Simulation summary

According to RPBE, Pd2In [Pnma] (remark: not checked against measurements) has an aa component of the squared intraband plasma frequency, (ħω_p,aa)² of 11.0 eV², a ħ²ω_p² (Drude, E ∥ b) of 24.2 eV² and a (ħω_p,c)² of 35.9 eV².